Relaxed structures from a DFT study of N2H4 adsorbed on Rh(111) precovered with 1.9 (EtCp) per nm²

They can include metastable forms and reference structures, such as a clean host or a free molecule. Learned potentials proposed many of the starting structures, and made any amorphous part.

A slab (C21H31N2Rh100), relaxed in rev-vdW-DF2 with the first 50 atoms held:
154
Lattice="13.4753 0 0 -6.7377 11.67 0 0 0 25" pbc="T T F"
Rh 0 1.556 6
Rh 2.695 1.556 6
Rh 5.39 1.556 6
Rh 8.085 1.556 6
Rh 10.78 1.556 6
Rh -1.347 3.89 6
Rh 1.348 3.89 6
Rh 4.043 3.89 6
Rh 6.738 3.89 6
Rh 9.433 3.89 6
Rh -2.695 6.224 6
Rh 0 6.224 6
Rh 2.695 6.224 6
Rh 5.39 6.224 6
Rh 8.085 6.224 6
Rh -4.043 8.558 6
Rh -1.347 8.558 6
Rh 1.348 8.558 6
Rh 4.043 8.558 6
Rh 6.738 8.558 6
Rh -5.39 10.892 6
Rh -2.695 10.892 6
Rh 0 10.892 6
Rh 2.695 10.892 6
Rh 5.39 10.892 6
Rh 1.348 0.778 8.2
Rh 4.043 0.778 8.2
Rh 6.738 0.778 8.2
Rh 9.433 0.778 8.2
Rh 12.128 0.778 8.2
Rh 0 3.112 8.2
Rh 2.695 3.112 8.2
Rh 5.39 3.112 8.2
Rh 8.085 3.112 8.2
Rh 10.78 3.112 8.2
Rh -1.347 5.446 8.2
Rh 1.348 5.446 8.2
Rh 4.043 5.446 8.2
Rh 6.738 5.446 8.2
Rh 9.433 5.446 8.2
Rh -2.695 7.78 8.2
Rh 0 7.78 8.2
Rh 2.695 7.78 8.2
Rh 5.39 7.78 8.2
Rh 8.085 7.78 8.2
Rh -4.043 10.114 8.2
Rh -1.347 10.114 8.2
Rh 1.348 10.114 8.2
Rh 4.043 10.114 8.2
Rh 6.738 10.114 8.2
Rh 4.043 2.333 10.343
Rh 0 9.335 10.343
Rh 8.084 9.336 10.345
Rh 5.391 0 10.37
Rh 8.103 0.004 10.377
Rh 10.783 0.004 10.379
Rh 13.462 0.006 10.378
Rh 1.335 2.344 10.381
Rh 6.747 2.342 10.381
Rh 9.441 2.338 10.381
Rh 12.12 2.338 10.382
Rh -0.002 4.663 10.378
Rh 2.675 4.656 10.376
Rh 5.403 4.657 10.365
Rh 8.089 4.666 10.378
Rh 10.781 4.658 10.382
Rh -1.344 6.988 10.376
Rh 1.333 6.996 10.369
Rh 4.041 7.002 10.361
Rh 6.757 6.994 10.369
Rh 9.427 6.989 10.383
Rh -2.695 9.341 10.372
Rh 2.692 9.358 10.375
Rh 5.389 9.352 10.369
Rh -4.038 11.667 10.372
Rh 0.032 1.542 12.505
Rh 8.055 1.533 12.504
Rh 2.708 1.557 12.515
Rh 5.374 1.552 12.516
Rh 4.043 3.873 12.503
Rh 2.718 6.243 12.503
Rh 5.362 6.235 12.498
Rh -2.697 6.262 12.505
Rh 4.043 8.529 12.502
Rh -4.05 8.571 12.517
Rh -1.34 8.57 12.514
Rh 1.332 8.566 12.51
Rh 6.755 8.569 12.507
Rh -5.383 10.882 12.517
Rh -0.005 10.878 12.514
Rh 10.78 1.553 12.59
Rh -1.346 3.894 12.591
Rh 9.429 3.892 12.592
Rh -2.693 10.893 12.644
Rh 6.715 3.88 12.698
Rh 0.009 6.246 12.701
Rh 8.078 6.247 12.736
Rh 5.403 10.875 12.7
Rh 1.373 3.881 12.758
Rh 2.674 10.872 12.762
C 10.827 1.017 14.628
C 8.933 4.15 14.631
C -0.901 4.202 14.628
C 9.637 0.145 14.73
C 11.995 0.11 14.68
C 0.448 3.605 14.727
C 7.569 3.576 14.684
C 6.614 4.649 14.725
C 8.754 5.617 14.714
C -0.698 5.666 14.681
C 0.713 5.938 14.729
C 4.79 10.421 14.731
C 1.442 4.644 14.814
C 7.35 5.937 14.774
C 3.304 10.435 14.817
N -2.676 10.903 14.759
H 12.972 0.43 15.049
H 3.531 2.681 14.977
H 0.557 9.619 14.985
H 3.693 0.14 15.073
H 8.686 0.518 15.114
H 0.601 2.595 15.113
H 7.37 2.569 15.055
H 5.607 4.555 15.133
H 9.532 6.271 15.116
H -1.461 6.352 15.054
H 1.143 6.849 15.146
H -3.051 8.987 15.079
H 5.367 9.594 15.149
H -4.363 9.927 15.111
H -1.697 10.857 15.067
H 10.852 1.949 15.201
H 9.729 3.677 15.216
H -1.72 3.76 15.203
H 3.48 5.213 15.164
H 5.741 7.297 15.163
H 2.771 8.386 15.162
H 7.351 8.022 15.284
C 6.771 7.113 15.522
N -3.402 9.87 15.49
C 2.707 4.583 15.643
C 2.617 9.37 15.645
C 3.257 3.187 15.923
C 1.135 9.596 15.929
H 2.517 2.562 16.448
H 0.969 10.547 16.46
H 4.156 3.242 16.555
H 2.472 5.075 16.609
H 0.73 8.789 16.557
H 3.164 9.323 16.609
C 6.761 6.873 17.039
H 6.167 5.983 17.295
H 7.782 6.72 17.422
H 6.325 7.735 17.567

A slab (C21H31N2Rh100), relaxed in rev-vdW-DF2 with the first 50 atoms held:
154
Lattice="13.4753 0 0 -6.7377 11.67 0 0 0 25" pbc="T T F"
Rh 0 1.556 6
Rh 2.695 1.556 6
Rh 5.39 1.556 6
Rh 8.085 1.556 6
Rh 10.78 1.556 6
Rh -1.347 3.89 6
Rh 1.348 3.89 6
Rh 4.043 3.89 6
Rh 6.738 3.89 6
Rh 9.433 3.89 6
Rh -2.695 6.224 6
Rh 0 6.224 6
Rh 2.695 6.224 6
Rh 5.39 6.224 6
Rh 8.085 6.224 6
Rh -4.043 8.558 6
Rh -1.347 8.558 6
Rh 1.348 8.558 6
Rh 4.043 8.558 6
Rh 6.738 8.558 6
Rh -5.39 10.892 6
Rh -2.695 10.892 6
Rh 0 10.892 6
Rh 2.695 10.892 6
Rh 5.39 10.892 6
Rh 1.348 0.778 8.2
Rh 4.043 0.778 8.2
Rh 6.738 0.778 8.2
Rh 9.433 0.778 8.2
Rh 12.128 0.778 8.2
Rh 0 3.112 8.2
Rh 2.695 3.112 8.2
Rh 5.39 3.112 8.2
Rh 8.085 3.112 8.2
Rh 10.78 3.112 8.2
Rh -1.347 5.446 8.2
Rh 1.348 5.446 8.2
Rh 4.043 5.446 8.2
Rh 6.738 5.446 8.2
Rh 9.433 5.446 8.2
Rh -2.695 7.78 8.2
Rh 0 7.78 8.2
Rh 2.695 7.78 8.2
Rh 5.39 7.78 8.2
Rh 8.085 7.78 8.2
Rh -4.043 10.114 8.2
Rh -1.347 10.114 8.2
Rh 1.348 10.114 8.2
Rh 4.043 10.114 8.2
Rh 6.738 10.114 8.2
Rh 4.043 2.333 10.344
Rh -5.39 9.336 10.344
Rh 0.001 9.335 10.346
Rh 2.698 -0.001 10.369
Rh 5.389 -0.001 10.373
Rh 8.102 0.002 10.378
Rh 10.783 0.005 10.377
Rh 13.463 0.006 10.38
Rh 1.335 2.345 10.383
Rh 6.747 2.343 10.379
Rh 9.441 2.338 10.382
Rh 12.12 2.338 10.383
Rh -0.003 4.663 10.379
Rh 2.676 4.657 10.375
Rh 5.404 4.657 10.365
Rh 8.089 4.666 10.378
Rh 10.78 4.658 10.382
Rh -1.345 6.987 10.374
Rh 1.332 6.995 10.37
Rh 4.042 7.002 10.361
Rh 6.757 6.994 10.368
Rh 9.428 6.989 10.384
Rh -2.697 9.341 10.372
Rh 2.692 9.355 10.37
Rh 5.39 9.352 10.369
Rh 0.032 1.543 12.507
Rh 8.055 1.533 12.504
Rh 2.708 1.556 12.516
Rh 5.376 1.555 12.516
Rh 4.043 3.872 12.504
Rh 2.718 6.243 12.502
Rh 5.362 6.235 12.497
Rh -2.698 6.263 12.505
Rh 4.044 8.527 12.499
Rh -4.055 8.571 12.522
Rh -1.341 8.572 12.512
Rh 1.329 8.569 12.514
Rh 6.755 8.569 12.506
Rh -5.382 10.88 12.517
Rh -0.005 10.879 12.52
Rh 10.776 1.554 12.597
Rh -1.345 3.892 12.59
Rh 9.429 3.893 12.592
Rh -2.695 10.894 12.638
Rh 6.716 3.881 12.699
Rh 0.008 6.246 12.704
Rh 8.079 6.248 12.734
Rh 2.679 10.872 12.734
Rh 5.407 10.88 12.698
Rh 1.374 3.883 12.76
C 10.786 0.994 14.635
C -0.899 4.188 14.628
C 8.936 4.157 14.632
C 9.615 0.094 14.717
C 11.973 0.112 14.686
C 0.458 3.606 14.729
C 7.574 3.581 14.685
C 6.616 4.651 14.725
C 8.754 5.624 14.714
C -0.711 5.654 14.681
C 0.696 5.943 14.733
C 4.801 10.414 14.727
C 1.44 4.657 14.817
C 7.349 5.941 14.774
C 3.316 10.392 14.775
N -2.694 10.917 14.752
H 3.524 2.694 14.991
H 4.645 0.022 15.057
H 8.652 0.428 15.112
H 12.943 0.454 15.055
H 0.621 2.598 15.116
H 7.378 2.573 15.056
H 5.609 4.555 15.133
H -1.485 6.329 15.052
H 9.529 6.281 15.115
H 5.746 7.312 15.146
H 2.945 8.315 15.149
H -2.861 8.976 15.092
H -1.338 9.514 15.093
H 5.395 9.595 15.137
H -3.649 11.139 15.06
H 10.787 1.922 15.215
H -1.713 3.734 15.2
H 9.733 3.687 15.216
H 3.479 5.233 15.154
H 1.115 6.859 15.155
H 7.363 8.023 15.291
H 1.515 9.349 15.292
C 6.77 7.119 15.518
C 2.594 9.296 15.519
N -2.271 9.729 15.487
C 2.708 4.606 15.642
C 3.26 3.214 15.931
H 2.526 2.595 16.471
H 4.165 3.276 16.555
H 2.476 5.108 16.604
C 6.735 6.872 17.034
C 2.822 9.392 17.036
H 6.125 5.989 17.278
H 3.893 9.316 17.281
H 7.748 6.702 17.43
H 2.453 10.35 17.431
H 6.304 7.737 17.56
H 2.296 8.58 17.561

A slab (C21H31N2Rh100), relaxed in rev-vdW-DF2 with the first 50 atoms held:
154
Lattice="13.4753 0 0 -6.7377 11.67 0 0 0 25" pbc="T T F"
Rh 0 1.556 6
Rh 2.695 1.556 6
Rh 5.39 1.556 6
Rh 8.085 1.556 6
Rh 10.78 1.556 6
Rh -1.347 3.89 6
Rh 1.348 3.89 6
Rh 4.043 3.89 6
Rh 6.738 3.89 6
Rh 9.433 3.89 6
Rh -2.695 6.224 6
Rh 0 6.224 6
Rh 2.695 6.224 6
Rh 5.39 6.224 6
Rh 8.085 6.224 6
Rh -4.043 8.558 6
Rh -1.347 8.558 6
Rh 1.348 8.558 6
Rh 4.043 8.558 6
Rh 6.738 8.558 6
Rh -5.39 10.892 6
Rh -2.695 10.892 6
Rh 0 10.892 6
Rh 2.695 10.892 6
Rh 5.39 10.892 6
Rh 1.348 0.778 8.2
Rh 4.043 0.778 8.2
Rh 6.738 0.778 8.2
Rh 9.433 0.778 8.2
Rh 12.128 0.778 8.2
Rh 0 3.112 8.2
Rh 2.695 3.112 8.2
Rh 5.39 3.112 8.2
Rh 8.085 3.112 8.2
Rh 10.78 3.112 8.2
Rh -1.347 5.446 8.2
Rh 1.348 5.446 8.2
Rh 4.043 5.446 8.2
Rh 6.738 5.446 8.2
Rh 9.433 5.446 8.2
Rh -2.695 7.78 8.2
Rh 0 7.78 8.2
Rh 2.695 7.78 8.2
Rh 5.39 7.78 8.2
Rh 8.085 7.78 8.2
Rh -4.043 10.114 8.2
Rh -1.347 10.114 8.2
Rh 1.348 10.114 8.2
Rh 4.043 10.114 8.2
Rh 6.738 10.114 8.2
Rh 8.072 4.659 10.35
Rh -1.339 7.011 10.344
Rh 2.697 9.338 10.339
Rh 0.002 0.003 10.38
Rh 2.699 0 10.399
Rh 5.39 -0.001 10.374
Rh -1.326 2.325 10.372
Rh 1.346 2.33 10.401
Rh 4.037 2.33 10.388
Rh 6.723 2.325 10.354
Rh 9.433 2.341 10.386
Rh 0.015 4.657 10.36
Rh 2.696 4.663 10.379
Rh 5.369 4.657 10.365
Rh 10.779 4.658 10.367
Rh 1.372 6.994 10.373
Rh 4.039 6.996 10.371
Rh 6.746 6.994 10.394
Rh 9.428 7.007 10.363
Rh 5.394 9.348 10.379
Rh -5.39 9.35 10.364
Rh -2.701 9.363 10.374
Rh 0 9.352 10.369
Rh 1.338 11.666 10.372
Rh 4.061 11.667 10.374
Rh 2.691 1.555 12.497
Rh 8.108 1.569 12.508
Rh 10.759 1.577 12.505
Rh -1.345 3.911 12.518
Rh 6.726 3.873 12.492
Rh -2.663 6.245 12.496
Rh -0.024 6.24 12.498
Rh 5.405 6.24 12.51
Rh -1.344 8.531 12.499
Rh 6.732 8.531 12.519
Rh -4.049 8.553 12.52
Rh 1.362 8.568 12.505
Rh 4.024 8.567 12.514
Rh 2.689 10.881 12.5
Rh 5.413 1.556 12.596
Rh 1.329 3.922 12.623
Rh 9.438 3.907 12.6
Rh 8.085 6.218 12.603
Rh -5.405 10.873 12.599
Rh -0.023 1.565 12.715
Rh 4.052 3.89 12.689
Rh 2.688 6.258 12.729
Rh -2.695 10.873 12.741
Rh 0.023 10.876 12.706
Rh 5.352 10.869 12.745
C 5.466 0.991 14.63
C 1.867 4.267 14.649
C -5.903 11.158 14.633
C 4.275 0.117 14.706
C 6.629 0.08 14.692
C 0.625 0.952 14.69
C 12.688 1.218 14.734
C 3.2 3.628 14.683
N 9.045 4.382 14.659
C 4.213 4.649 14.709
N 8.546 5.765 14.658
C 3.532 5.957 14.727
C -0.578 10.392 14.749
C 6.226 10.557 14.722
C 2.108 5.733 14.752
C -2.061 10.402 14.803
C 5.226 11.591 14.807
H 8.26 3.761 14.9
H 9.346 6.382 14.861
H 9.882 0.384 15.044
H -3.753 9.07 14.985
H 3.293 9.508 14.991
H 7.605 0.404 15.057
H 3.33 0.472 15.12
H 1.376 1.631 15.094
H -1.223 2.131 15.149
H 3.355 2.621 15.067
H 5.221 4.51 15.105
H 0.118 6.423 15.129
H 4.007 6.858 15.122
H -1.743 7.578 15.119
H 6.076 9.538 15.084
H 0.013 9.561 15.135
H 5.491 1.929 15.199
H 1.041 3.835 15.23
H -5.092 10.705 15.21
H 9.818 4.27 15.33
H 1.36 7.677 15.262
H 7.808 5.893 15.364
C 1.144 6.62 15.493
C -2.871 9.377 15.584
C 3.933 11.502 15.589
C 3.45 10.091 15.916
C -2.107 8.128 16.006
H 10.832 0.386 16.537
H 4.175 9.552 16.547
H -3.271 9.88 16.485
H 2.492 10.126 16.458
H -2.76 7.454 16.585
H -1.244 8.369 16.643
C 1.222 6.383 17.009
H 0.995 5.335 17.261
H 2.232 6.607 17.387
H 0.508 7.024 17.547

A slab (C21H31N2Rh100), relaxed in rev-vdW-DF2 with the first 50 atoms held:
154
Lattice="13.4753 0 0 -6.7377 11.67 0 0 0 25" pbc="T T F"
Rh 0 1.556 6
Rh 2.695 1.556 6
Rh 5.39 1.556 6
Rh 8.085 1.556 6
Rh 10.78 1.556 6
Rh -1.347 3.89 6
Rh 1.348 3.89 6
Rh 4.043 3.89 6
Rh 6.738 3.89 6
Rh 9.433 3.89 6
Rh -2.695 6.224 6
Rh 0 6.224 6
Rh 2.695 6.224 6
Rh 5.39 6.224 6
Rh 8.085 6.224 6
Rh -4.043 8.558 6
Rh -1.347 8.558 6
Rh 1.348 8.558 6
Rh 4.043 8.558 6
Rh 6.738 8.558 6
Rh -5.39 10.892 6
Rh -2.695 10.892 6
Rh 0 10.892 6
Rh 2.695 10.892 6
Rh 5.39 10.892 6
Rh 1.348 0.778 8.2
Rh 4.043 0.778 8.2
Rh 6.738 0.778 8.2
Rh 9.433 0.778 8.2
Rh 12.128 0.778 8.2
Rh 0 3.112 8.2
Rh 2.695 3.112 8.2
Rh 5.39 3.112 8.2
Rh 8.085 3.112 8.2
Rh 10.78 3.112 8.2
Rh -1.347 5.446 8.2
Rh 1.348 5.446 8.2
Rh 4.043 5.446 8.2
Rh 6.738 5.446 8.2
Rh 9.433 5.446 8.2
Rh -2.695 7.78 8.2
Rh 0 7.78 8.2
Rh 2.695 7.78 8.2
Rh 5.39 7.78 8.2
Rh 8.085 7.78 8.2
Rh -4.043 10.114 8.2
Rh -1.347 10.114 8.2
Rh 1.348 10.114 8.2
Rh 4.043 10.114 8.2
Rh 6.738 10.114 8.2
Rh 8.09 0.008 10.344
Rh -1.34 2.334 10.363
Rh 1.34 2.331 10.363
Rh 4.034 2.329 10.351
Rh 9.437 2.344 10.366
Rh 6.737 2.357 10.377
Rh -0.002 4.686 10.385
Rh 2.696 4.674 10.366
Rh 5.403 4.664 10.366
Rh 8.082 4.673 10.376
Rh 10.773 4.664 10.364
Rh -1.339 6.986 10.372
Rh 1.347 6.999 10.374
Rh 4.047 6.998 10.37
Rh 6.75 7.005 10.376
Rh 9.427 7.003 10.373
Rh -2.692 9.339 10.37
Rh 0.015 9.322 10.365
Rh 2.689 9.329 10.362
Rh 5.385 9.345 10.38
Rh -5.392 9.353 10.371
Rh -4.045 11.656 10.397
Rh -1.347 11.665 10.368
Rh 4.06 11.661 10.375
Rh 6.738 11.667 10.377
Rh 8.072 1.531 12.506
Rh 2.716 1.577 12.511
Rh 5.378 1.558 12.516
Rh 10.753 1.572 12.506
Rh -1.365 3.891 12.52
Rh 1.346 3.862 12.51
Rh 4.04 3.873 12.515
Rh -2.678 6.234 12.51
Rh 5.37 6.226 12.505
Rh -4.042 8.561 12.507
Rh -1.355 8.556 12.49
Rh 4.052 8.566 12.507
Rh 6.732 8.552 12.506
Rh 0.019 10.902 12.503
Rh 2.675 10.896 12.51
Rh -0.026 1.572 12.594
Rh 9.429 3.88 12.61
Rh 2.702 6.191 12.585
Rh -2.674 10.883 12.624
Rh 8.094 6.246 12.687
Rh 1.355 8.567 12.684
Rh -5.395 10.896 12.708
Rh 6.727 3.873 12.759
Rh -0.004 6.209 12.784
Rh 5.35 10.897 12.755
C -0.096 1.015 14.622
C 8.934 4.207 14.639
C 2.258 6.428 14.626
C 1.12 0.185 14.671
C 8.797 5.68 14.673
C 7.4 6.021 14.718
C 2.194 7.899 14.651
C 0.819 8.314 14.738
C -5.994 10.466 14.742
N -2.452 10.82 14.736
C 12.225 0.087 14.769
C 7.555 3.657 14.781
C 6.63 4.762 14.76
C 0.86 5.94 14.79
C -0.008 7.089 14.789
C 6.005 10.411 14.772
H 7.792 1.523 14.945
H -1.411 4.168 14.928
H 2.746 10.821 14.888
H -1.518 11.209 14.922
H 10.552 1.425 14.961
H 5.285 1.96 15.021
H 9.601 6.326 15.033
H 3.037 8.511 14.976
H -1.754 8.996 15.026
H -3.353 9.079 15.026
H 2.044 0.624 15.051
H 1.089 3.822 15.058
H 6.998 6.958 15.111
H -0.115 1.954 15.183
H 9.739 3.739 15.219
H 5.618 4.721 15.167
H 3.062 5.916 15.17
H -1.003 7.074 15.237
H 0.501 9.261 15.18
H 5.477 9.55 15.186
H -5.396 9.672 15.191
H -3.117 11.446 15.202
N -2.526 9.544 15.441
C 11.005 0.574 15.516
C 7.361 2.362 15.534
C 0.605 4.677 15.577
C 3.199 11.207 15.825
C 5.926 2.034 15.923
C -0.856 4.364 15.869
H -1.356 5.2 16.383
H 3.61 10.354 16.386
H 2.388 11.648 16.424
H 11.375 1.009 16.467
H 5.883 1.081 16.474
H 7.982 2.429 16.451
H -0.951 3.477 16.513
H 1.153 4.789 16.535
H 5.492 2.81 16.573
